Calculated properties

According to DFT-PBEsol, the Σ5 (210)[001] symmetric tilt grain boundary in fcc Ag (remark: the same calculation in r2SCAN missed its lab check) has a grain boundary formation energy of 0.707 J m-2. According to RPBE, the Σ19 (331)[1-10] symmetric tilt grain boundary in CsCl-type RuAl (remark: not checked against measurements) has a grain boundary formation energy of 1.498 J m-2. At the RPBE level, the Σ35 (513)[11-2] symmetric tilt grain boundary in bcc Ta (remark: the same calculation in r2SCAN missed its lab check; may depend on the cell's size) shows a grain boundary formation energy of 1.427 J m-2. At the DFT-r2SCAN level, the Σ33 (225)[1-10] symmetric tilt grain boundary in rock-salt MgO (remark: not checked against measurements) shows a grain boundary formation energy of 2.585 J m-2 and a grain boundary expansion (excess volume per unit area) of 1.08 Å. At the DFT-r2SCAN level, the Σ11 (554)/(-1-18)[1-10] asymmetric tilt grain boundary in bcc Mo (remark: this method missed its lab check) shows a GBE of 2.152 J m-2 and a V_exc per unit area of 0.28 Å. At the DFT-r2SCAN level, the asymmetric 90° grain boundary (1 0 1)/(1 1 -2) in MnP-type RhSi (remark: not checked against measurements) shows a GBE of 0.91 J m-2. At the RPBE level, the Σ5 (001) twist grain boundary in C11b WSi2 (remark: not checked against measurements; a lower structure may exist) shows a grain boundary formation energy of 2.109 J m-2. According to DFT-HSE06, the (-113) twin boundary in monoclinic HfO2 (remark: not checked against measurements; may depend on the cell's size) has a grain boundary formation energy of 1.357 J m-2. According to DFT-PBEsol, the Σ27 (552)[1-10] symmetric tilt grain boundary in CsCl-type NiAl (remark: not checked against measurements) has a grain boundary formation energy of 1.301 J m-2. At the RPBE level, the Σ9 (111)/(-1-15)[1-10] asymmetric tilt grain boundary in CsCl-type IrAl (remark: not checked against measurements) shows a grain boundary formation energy of 1.330 J m-2. According to DFT-PBEsol, the Σ3 (33-1)/(1 1 13)[1-10] asymmetric tilt grain boundary in diamond-cubic Si (remark: not checked against measurements) has a grain boundary formation energy of 0.684 J m-2. At the DFT-PBEsol level, the Σ3 [1-10] (110)/(114) asymmetric tilt boundary in CsCl-type RhAl (remark: not checked against measurements) shows a grain boundary formation energy of 1.425 J m-2. According to DFT-PBEsol, the asymmetric 44.4° grain boundary (1 -11 5)/(-1 -1 1) (Σ21) in fluorite PtAl2 (remark: not checked against measurements) has a GBE of 0.75 J m-2. At the DFT-PBEsol level, the (-101) twinning boundary in the β polymorph of Ga2O3 (remark: not checked against measurements) shows a grain boundary formation energy of 1.040 J m-2. According to DFT-r2SCAN, the Σ75 (7-51)[11-2] symmetric tilt grain boundary in diamond-cubic Ge (remark: not checked against measurements) has a grain boundary formation energy of 0.421 J m-2 and a grain boundary expansion (excess volume per unit area) of 0.07 Å. At the RPBE level, the Σ59 [11-2](7-13) STGB in FCC Ir (remark: the same calculation in r2SCAN missed its lab check) shows a grain boundary formation energy of 1.744 J m-2.